Crystal & Case & Theory & Remark & Principal ¹⁴N hyperfine value (smallest in size) [MHz] & Principal ¹⁴N hyperfine value (middle in size) [MHz] & Principal ¹⁴N hyperfine value (largest in size) [MHz] & Core-polarization part of the isotropic ¹⁴N hyperfine coupling [MHz] \\
\hline
β-silicon nitride & substitutional antimony on the nitrogen site, charge -1, spin 1/2, on the N site with 3 Si at a mean 1.74 Å, about Cs symmetry, nucleus: N with 3 Si at 1.76 to 1.77 Å, 2.36 Å from the atom with the most spin & HSE06 hybrid DFT & this charge is never the stable one & 4.22 & 4.22 & 8.84 & -1.23 \\